PBEsol run on AuCuCoSn (space group P3m1) finished: incompressibility = 119 GPa
PBEsol run on Zr2TaIn (space group P4/mmm) finished: incompressibility = 120 GPa